DFT results

| crystal | symmetry | case | theory | remark | result | measured |
|---|---|---|---|---|---|---|
| Mn3InC | Pm-3m | on the lattice of Ti3InC | DFT-PBE | - | density of electronic states g(E) within roughly 0.2 eV on either side of the Fermi level 0.592 states/eV per atom; spin polarisation near the Fermi level -49.59 %; highest spin magnetic moment among all atomic sites 3.452 μB | - |
| ZrSiCSn | R3m | - | vdW-DF-C09 | doubtful: it includes the strain energy of another functional's geometry | formation energy 0.20 eV per atom | - |
| TaP | P-6m2 | - | DFT-PBE | - | density 11.05 g/cm³; mean nearest-neighbour distance 2.541 Å; a-axis length 3.321 Å; cell parameter along the c axis 3.336 Å; average nearest-neighbor distance at the 6-coordinate P site 2.541 Å | TaP (I41md): density = 11.143 g/cm³ (X-ray) |
| WReO6 | P4/mmm | - | DFT-PBE | - | a-axis length 3.800 Å; cell parameter along the c axis 7.602 Å; density 7.052 g/cm³; mean nearest-neighbour distance 1.889 Å; longest O–neighbour distance in the first coordination sphere 1.929 Å | - |